Calculated properties

Calculations on the (1 1 0) face of cubic MgAg2Cu in Fm-3m, No. 225 (8.9 Å film) with SOGGA (remark: doubtful: the k-mesh, or the interpolation on it, may be too coarse) yield an E_vac − EF of 4.12 eV. Calculations on the (1 0 0) face of orthorhombic YAu in Cmcm, No. 63 (7.4 Å film) with PBEsol yield an E_vac − EF of 3.33 eV. Calculations on monoclinic KCrC4H4O10 in C2/m, No. 12 with MGGAC yield a largest on-site spin moment of 2.869 μB. Calculations on ZrTi3PdAu in I4/mmm with PBEsol yield a formation energy per atom of -0.39 eV/atom. Calculations on the (1 1 0) face of tetragonal Sc4NiCu3 in P4/mmm, No. 123 (9.0 Å film) with r²SCAN yield an E_vac − EF of 3.48 eV. With PBEsol, we obtain for Ni substituting for Si in B20 CoSi in P213 (1 in 16) (remark: doubtful: the moment doesn't fit the electron count, so bands are partly filled on this k-mesh) a net spin magnetic moment per cell of 2.22 μB and a largest on-site spin moment of 0.345 μB. With HSE06, we obtain for an ultrathin sheet of Hf3Ti2Se8Te2 a computed E_gap (HOMO-LUMO) of 0.149 eV. With GW (G₀W₀@PBEsol), we obtain for tetragonal TiSnO4 in I41md, No. 109 a computed bandgap energy of 3.46 eV.